When [Mn(H₂PO₄)(OH)(H₂O)₄]+ in water (octahedral, quintet, ligand bound by 1 phosphoryl O, protonated at phosphoryl O ×2; ligand, in any protonation state: phosphate) is calculated with B3LYP-D4/C-PCM with no outer waters, the d(Mn–O_phosphoryl) is 1.923 angstrom, the Mn–OH distance is 1.805 angstrom, the distance from Mn to the nearest coordinated water oxygen is 2.065 angstrom and the greatest manganese–oxygen bond length to an aqua ligand is 2.256 angstrom.